Calculations on the (001) face of Ga2 Ge4 La3 [No. 12] (8.5 Å film) with DFT-PBEsol yield a surface formation energy of 0.73 J/m^2.
With r²SCAN+SOC, we obtain for the (010) face of ordered CuTe0.5Se1.5 [No. 9] (5.7 Å film) (remark: doubtful: it includes the strain energy of another functional's geometry) a surface formation energy of 0.19 J/m^2.